Simulation summary

| Formula | Symmetry | Case | Functional | Remark | Result |
|---|---|---|---|---|---|
| TiAl3 | I4/mmm | interstitial I, most stable site, I takes a site of Al and pushes that atom out, I next to 4 Ti and 8 Al, host Al displaced off the lattice sites | r2SCAN | rough, from a coarse k-mesh | V_rel 31.1 Å^3 |
| monoclinic hafnia | - | S replacing O complexed with Zr replacing Hf, ground-state configuration in each charge state | DD-r²SCAN | not checked against measurements | Ω_rel at q = 0 3.4 Å^3; slope of the defect formation energy versus biaxial strain in the (001) plane (tensile positive) for charge state 0 -303 meV/%; slope of defect formation energy vs. axial tensile strain, uniaxial stress in the [100] direction, q = 0 -9 meV/% |
| HZO | Pc | Sr replacing Hf complexed with W replacing Hf, atomically ordered alloy, global-minimum geometry for each charge state q | r2SCAN | not checked against measurements | defect relaxation volume in charge state -2 at E_F = E_VBM 13.0 Å^3; defect relaxation volume in charge state -2 at E_F = E_CBM 8.8 Å^3 |
| wurtzite beryllium oxide | - | Li replacing Be complexed with a vacancy on the O sublattice, ground-state configuration in each charge state | HSE06 | not checked against measurements | defect relaxation volume in charge state -1 at E_F = E_VBM 2.4 Å^3; defect relaxation volume in charge state -1 at E_F = E_CBM -5.6 Å^3; slope of defect formation energy vs. (001) biaxial tensile strain, charge state -1, Fermi level at VBM -126 meV/%; lowest slope of formation energy vs. tensile strain among defect orientations, uniaxial stress along [100], charge -1, Fermi level at the valence band maximum -52 meV/%; maximum strain derivative of the defect formation energy over orientations, uniaxial tension along [100], charge state -1, Fermi level at the VBM -39 meV/% |